Calculated properties

| Crystal | Symmetry | Case | Method | Remark | Result |
|---|---|---|---|---|---|
| α-cristobalite SiO2(101) with a single-silanol density of 4.9 nm⁻² | - | band of the Si-O stretch of OH bonded to Hf and Si (mixed with the torsion of OH bonded to Si; 2 modes per cell) at the reacting site before the step Hf-O-H* + Ti(OMe)4 → Hf-O-Ti(OMe)3* + MeOH (earlier: HfCl4 binds at O-H and loses Cl as HCl, then H2O replaces the grafted group's Cl with OH, releasing HCl (three times)), 1.6 nm² cell | rev-vdW-DF2 | such values missed their lab check in r2SCAN+rVV10 | intensity-weighted band centre (harmonic) 821 cm^-1 |
| Mo2C (molybdenum hemicarbide) | Pbcn | interstitial Cl diffusion | r²SCAN+rVV10 on rescaled r²SCAN geometries | not checked against measurements; the lowest interstitial has a host atom off its site, which may take a high barrier to reach; in the undisturbed crystal it would dissolve less, bind to vacancies more strongly and perhaps move faster; the small cell strains the saddle, raising its energy; reaching this path from the most stable site may cost more | [001] migration barrier ΔE_mig without zero-point vibrational energy (ZPVE) 0.64 eV; activation energy for migration parallel to [001] including r2SCAN zero-point energy 0.63 eV |
| (0001) face of beta-Si3N4 with surface densities of 6.0 nm⁻² F and 6.0 nm⁻² NH | - | C atom (bonded to 3 H and O; one of 4 alike) of intact adsorbed Hf(OMe)4, coverage 0.67 per nm² | PBEsol ΔSCF on r²SCAN+rVV10 geometries | not checked against measurements; at best metastable, as a reacted form is lower | C 1s core-level shift vs. C bonded to 3 H and O in gaseous hafnium tetramethoxide -0.72 eV |
| bare AlN(10-10) | - | reaction Ti(NMe2)4 → Ti(NMe2)3* + NMe2* (dissociative adsorption), 0.93 nm² cell | ωB97M-V//r²SCAN+rVV10 | not checked against measurements | adsorption energy before reaction (negative if bound) -5.00 eV; overall reaction energy, from the separated reactants to the product -5.08 eV |
| a-MgSiO3 | - | reaction Mg-O + HCl → Mg-Cl + H-O of one molecule with one Mg-O bond, at one 1.92 Å bond picked as typical, with the attacked Mg bonded to 6 O, and the leaving O to 1 Si and 2 Mg at angles of 127° and 128° to the bond | rev-vdW-DF2 on r²SCAN+rVV10 geometries | the same calculation in r2SCAN+rVV10 missed its lab check on reaction energies; a learned potential made the glass; other bonds change too; the search is unsure in glasses with a metal; the molecule falls apart with no barrier; includes a lasting rearrangement of the glass | energy change on reaction, starting from the free gas and the gas-free glass (negative when favoured) 0.26 eV |
| boron nitride | F4̄3m, no. 216 | Zn-on-B substitution, charge 0, spin 1/2, about C3v symmetry, nucleus: B with 4 N at 1.56 to 1.57 Å, 2.78 Å from the atom with the most spin, mean of 3 alike | DFT-HSE06 | in a test radical the isotropic part was over 25% off the all-electron value | boron-11 hyperfine tensor eigenvalue closest to zero -2.46 MHz; ¹¹B principal hyperfine component A_2 (intermediate in magnitude) -3.78 MHz; ¹¹B hyperfine tensor eigenvalue of largest magnitude -4.35 MHz; part of the ¹¹B hyperfine constant a_iso due to core-electron spin polarization 0.37 MHz |
| γ-InSe (R3m) doped with Br on 3.12% of the Se sites (5.3×10²⁰ cm⁻³) | - | bulk layered crystal, periodic array of neutral dopants, site beside 3 In (in its layer's upper half, along z), at the undoped r2SCAN+rVV10 lattice, site symmetry 3m, no spin-orbit coupling | r²SCAN on r²SCAN+rVV10 geometries | not checked against measurements; another form is close in energy, and other methods may prefer it | Fermi-surface band velocity as a fraction of the undoped band's, corrected for folding by the dopant superlattice 0.97; spectral weight of the unfolded band at the Fermi surface 96 %; relative Br weight in the band's Fermi-surface states 3.2 %; host band weight on the substitution site before doping (at the Fermi surface) 1.1 % |
| the reaction Pt(CH2CHCH2)2* → Pt(CH2CHCH2)* + CH2CHCH2* on Si-terminated PtSi(011) (axes b < a < c) precovered with 5.7 I per nm² | - | 1.58 nm² cell | rev-vdW-DF2 | this method missed its lab check on clean surfaces' barriers; the layer rearranges into a higher form than its reference, and a lower one may exist | energy of the activated complex relative to the reactant in the gas phase -0.44 eV; ΔE_TS relative to the clean surface (gas-phase reference for both) 2.88 eV |
| Si(OCH3)(OH)3 + H2O → Si(OH)4 + CH3OH (gas-phase protonolysis) | - | - | ωB97M-V//ωB97X-D3(BJ) | - | Δ_rH(298 K) 3.2 kJ mol⁻¹; free enthalpy of reaction Δ_rG at 100 °C and 1 bar 2.3 kJ mol⁻¹; free enthalpy of reaction Δ_rG at 200 °C and 1 bar 1.5 kJ mol⁻¹; free enthalpy of reaction Δ_rG at 300 °C and 1 bar 0.7 kJ mol⁻¹; free enthalpy of reaction Δ_rG at 400 °C and 1 bar -0.2 kJ mol⁻¹ |
| the transition state of the gas-phase abstraction W((CH3)3CN)2(N(CH3)2)2 + H → W(CH3C(CH2)(CH3)N)((CH3)3CN)(N(CH3)2)2 + H2 | - | doublet path | ωB97X-D3(BJ) | - | imag. freq. (abs. value) 1327 cm^-1; Σq_Hirshfeld (atoms of reactant 1) 0.04 e; net spin population on the first reactant fragment 0.63 |
| 4H-carborundum | P6_3mc | nearest-neighbor O_i–V_Si pair, on the hexagonal site of Si, net spin 1 μB at charge +1 and 0 μB at charge 0 | HISS | the same atoms are lower as another defect; the spin is unsure; may be a broken-symmetry spin state | configuration-coordinate difference ΔQ between the q = +1 and q = 0 equilibrium geometries 2.88 amu^½ Å; maximum atomic displacement between charge states +1 and 0 0.46 angstrom |
| amorphous Ta2O5 with 4.7 OH per nm² | - | C atom (in C3H7AlO; bonded to 3 H and C; 0.7 Å above the adsorbate-free surface's top heavy atom) of the adsorbed product of the step O-H* + O-AlMe(OiPr)* → (O)2Al(OiPr)* + CH4 (earlier: AlMe2(OiPr) monomer binds at O-H and loses Me as CH4), coverage 0.79 per nm² | r²SCAN ΔSCF on r²SCAN+rVV10 geometries | its lab check passed, but had no case like this; one small patch, and a learned potential made the glass; the surface is metastable, as it has a lower form; the product may have lower forms | C 1s core ionization energy (relative to the vacuum level of the surface with no adsorbate, calibrated using one experimental peak) 289.25 eV |
| wurtzite GaN | P63mc | B on Ga's site next to Li on Ga's site, charge -2, C1 symmetry, local vibrational mode: the 3rd highest of 8 found about its light atoms, in a phonon gap | DFT-r2SCAN | further local modes may be missing | vibration angle of the defect's B atom with respect to the c-axis 87 degrees |
| low-density non-crystalline InGaZnO4 (mass density 4.75 g/cm³) | - | O atom (of a hydroxyl; neighbours In at 2.20 Å (which has 4 O), In at 2.25 Å (5 O), In at 2.34 Å (6 O); H at 0.972 Å; 0.97 Å from the defect) at interstitial H (charge +1; as a hydroxyl; nearest metals In at 2.5 Å, In at 2.6 Å, In at 2.7 Å, Zn at 2.9 Å and Ga at 3.2 Å) | r²SCAN with half a core hole | such values missed their lab check; a learned potential made the glass | O K-edge XANES onset shift (same atom, with defect minus without) 2.40 eV; change in oxygen K-edge X-ray absorption centroid energy from that of the same atom without the defect 1.35 eV |
| thermal ALD of CuAl2 on Al-terminated θ-CuAl2(001) from [Cu(iPr-amd)]2, then AlH(CH3)2 | - | doses: 10 Pa for 2 s then 100 Pa for 10 s, with 5 s purges, iPr-amd: N,N'-diisopropylacetamidinate | a mean-field microkinetic model on optB88-vdW//rev-vdW-DF2 (worse than guessing on published processes) | this model missed its lab check; the precursor already loosens a ligand as it lands; the model has no sink for the precursor's carbon, so any that stays limits growth; saturation is unsure, as dense layers rebuild the surface; the cycles deposit an excess of the co-reactant's metal, with solid AlN favoured; the co-reactant alone keeps depositing its own metal | net Al atom uptake per ALD cycle at 400 °C 190000 atoms/nm²; net Cu atom uptake per ALD cycle at 400 °C 0.00 atoms/nm² |
| Ru(0001) surface with a (2×2) overlayer of O in hcp hollows at 0.25 ML coverage | - | band of the umbrella of CH3 bonded to Pt (the higher in wavenumber of 2 such; one mode per cell) at the reacting site after the step Pt(MeCp)Me3 → C9H15Pt* + H* (Pt(MeCp)Me3 dissociates at a C-H bond of the ring's methyl), 1.0 nm² cell | DFT-PBEsol | not checked against measurements; the product may have lower forms | out-of-plane IR intensity per cell 22 km/mol |
| a-CaMgSi2O6 | - | reaction Si-O + HF → Si-F + H-O of one molecule with one Si-O bond, at one 1.6 Å bond picked for a low transition state, with the attacked Si bonded to 4 O, and the leaving O to 1 Si and 2 Ca at angles of 94° and 134° to the bond | transition-state theory on r²SCAN+rVV10 | not checked against measurements; a learned potential made the glass; other bonds change too; the search is unsure in glasses with a metal; rough, as the saddle's unstable mode wasn't resolved; the attacked bond doesn't fully break; no tunnelling or back reaction | log10(r/s⁻¹) for the per-bond rate r at 400 °C and an equilibrium gas pressure of 1 bar 7.5; log10(r/s⁻¹) for the per-bond rate r at 900 °C and an equilibrium gas pressure of 1 bar 6.6 |
| decomposition of surface-bound CH3CH2OH to surface-bound CH3CH2O and H on Mo(110) with 5.3 coadsorbed I atoms per nm² | - | 1.12 nm² cell | harmonic transition-state theory on RPBE//rev-vdW-DF2 | the layer rearranges into a higher form than its reference, and a lower one may exist | log10(k_rev/s⁻¹) at 300 °C, per site at unit coverages 5.0 |
| Y atom occupying an Ni site in amorphous Ni50Ta50 | - | mean over sites | PBEsol on r²SCAN geometries | not checked against measurements; a learned potential made the glass; some hops differ from the host atom's; only 1 site gave a value; sites were chosen for an easy hop of the host's atom | vacancy binding energy, E_b, with a neighbouring Ni vacancy (positive if attractive) 0.05 eV |
| HfO2:Sc (Pca2₁, 6.25% cation-site substitution, 1.56% of O sites vacant for charge balance) | - | (001) film at +1% biaxial strain, one quasi-random Hf30Sc2O63 cell, uniform polarization reversal with the polar and spacer layers swapping roles | HSE06 on r²SCAN+rVV10 geometries | not checked against measurements | ferroelectric switching barrier 30.1 meV per formula unit |
| the reaction SiHCl3* → SiCl3* + H* on Si-terminated C54-TiSi2(111) precovered with 10.3 Cl per nm² | - | 1.36 nm² cell | optB88-vdW//rev-vdW-DF2 | the same calculation in rev-vdW-DF2 missed its lab check on clean surfaces' barriers; the surface itself rearranges; the layer rearranges into a lower form than its reference; the layer has a lower arrangement that the search missed; the barrier may be too high, as the path starts above the reactants' lowest state; counts from the reactant's rearranged layer; the top may be too high, as its layer is in a higher form than the reactant's; may include a further rebuilding of the surface; a lower path, on which other bonds change too, may exist | intrinsic activation energy of the surface step, from the adsorbed reactant 1.63 eV |
| the gas-phase protolysis TiClI3 + HCl → TiCl2I2 + HI | - | - | transition-state theory with Eckart tunneling on CCSD(T)//ωB97X-D3(BJ) | the same calculation in ωB97M-V missed its lab check on rates; its basis overbinds saddles with such heavy atoms, so the barrier is probably too low | log₁₀[k_∞(100 °C)/(cm³ molec⁻¹ s⁻¹)] -21.6; log₁₀[k_∞(200 °C)/(cm³ molec⁻¹ s⁻¹)] -19.6; log₁₀[k_∞(300 °C)/(cm³ molec⁻¹ s⁻¹)] -18.3; log₁₀[k_∞(400 °C)/(cm³ molec⁻¹ s⁻¹)] -17.4 |
| gas-phase abstraction pathway from Cu(dmap)2 + H to Cu(CH3N(CH3)CH2C(CH3)O)(dmap) + H2 | - | dmap: 1-dimethylamino-2-propoxide | ωB97M-V//ωB97X-D3(BJ) | this method missed its lab check on activation energies; spin-contaminated | activation enthalpy ΔH‡ at 298 K for the singlet pathway from isolated reactants 2.5 kJ mol⁻¹ |
| amorphous SiO2 on amorphous InGaZnO4 | - | Ga atom (bonded to 4 O at 1.81 to 1.91 Å; 3.8 Å from the defect's centre; 2.8 Å into the amorphous InGaZnO4 from the interface) at interstitial O (charge +2; 6.2 Å into the amorphous InGaZnO4 from the interface) in a stack | PBEsol ΔSCF on HSE06 geometries | atoms' shifts narrowly missed their lab check; one small model of the interface; includes a wider rearrangement of the stack; an unsure alignment; atoms move off their sites | Ga 2p CLS vs. the same atom with the defect absent 0.26 eV; initial-state part of the defect-induced Ga 2p BE shift (same atom, with vs. without the defect) 0.28 eV; final-state (screening) contribution to the Ga 2p binding energy shift relative to the same atom in the defect-free structure -0.02 eV |
| a 4-atom Zn cluster on TiN(111), with a full layer of O in the places of the next N | - | lowest flat-lying form | r²SCAN+rVV10 | an idealized termination | min. d(Zn–Zn), intracluster 2.39 angstrom; minimum distance to surface O atoms 2.00 angstrom; Σq_Bader over the cluster atoms 1.59 e; cluster-projected net spin moment, Hirshfeld scheme 0.0 Bohr magnetons; E_adh (vs. isolated cluster at its as-adsorbed geometry, positive if bound) 4.09 eV |
| Si,C-codoped wurtzite AlN with 8.33% of the cation sites occupied by Si and 8.33% of the anion sites by C | - | stress-free, one quasi-random Al44Si4C4N44 cell, lowest unconstrained path found for polarization reversal in 48 formula units | DFT (LDA) | not checked against measurements | ferroelectric switching barrier 99.1 meV per formula unit |
| bare Cu(111) | - | band of the symmetric Mo-C stretch of C bonded to Mo and O (mixed with the skeletal bend at C bonded to Mo and O; one mode per cell) at the reacting site after the step Mo(CO)6 → Mo(CO)5* + CO*, 0.9 nm² cell | rev-vdW-DF2 | such values missed their lab check in r2SCAN+rVV10; the product may have lower forms | harmonic vibrational frequency 449 cm^-1 |
| amorphous phase of In-Ga-Zn-O with 4:1:1 cation stoichiometry | - | O atom (bonded to 4 In; 3.35 Å from the defect) at an O vacancy (charge 0; the missing O was bonded to 4 In; nearest metals In at 1.8 Å, In at 2.0 Å, In at 2.4 Å, In at 2.7 Å and In at 3.6 Å) | DFT-r2SCAN | such values missed their lab check; a learned potential made the glass; it may ionize in a larger cell | ¹⁷O NMR quadrupolar coupling parameter C_Q -2.70 MHz; quadrupolar asymmetry parameter η_Q 0.74 |
| SiH4(a) → SiH3(a) + H(a) on Si-terminated NbSi2(10-12) predosed to a coverage of 9.1 Cl atoms/nm² | - | 1.53 nm² cell | rev-vdW-DF2 | this method missed its lab check on clean surfaces' barriers; the surface itself rearranges; an adsorbed state may be short-lived; the layer has a lower arrangement that the search missed; the layer rearranges into a higher form than its reference, and a lower one may exist; the search may have missed a lower arrangement of the layer; may include a further rebuilding of the surface; the barrier may be far too high, as the top wasn't joined to the reactant; no saddle, as the path falls straight to the products | peak energy of the proposed reaction pathway with respect to the adsorbed reactant 0.43 eV |
| the reaction Al(hfac)(CH3)2* → Al(hfac)(CH3)* + CH3* on Rh(111) | - | hfac: hexafluoroacetylacetonate | RPBE//rev-vdW-DF2 | - | energy of the activated complex relative to the reactant in the gas phase 0.35 eV |
| second transition state in the aqueous oxidation of the Si-Si bond of SiF3-SiF3 (a cluster model of silicon) by H2O2 | - | 3 further explicit waters, etchant at 1 mol/L, multistep oxidation | B3LYP-D4/C-PCM | - | Si-Si bond distance (bond to the leaving group) 2.298 angstrom; unsigned wavenumber of the imaginary mode 67 cm^-1 |
| W | Pm-3n | Li migration by the interstitial mechanism | RPBE on r²SCAN geometries | not checked against measurements; activation energies built on it missed their lab check | migration barrier in all three dimensions 0.26 eV |